Calculated properties

Q: What does r²SCAN+rVV10 give for the reaction NH2* → NH* + H* (decomposition of an adsorbed fragment; the group's H moves to a surface N atom that is three or more bonds from its site, and its N atom bonds to a surface Ga atom that is two bonds from its site) at two bonded surface atoms (Ga-NH2 and N-H) on otherwise clean GaN(11-20) (1.14 nm² cell)?
A: The Bader charge of the reacting Ga atom at the transition state is 1.60 e and the Bader charge of the reacting H atom at the transition state is 0.50 e.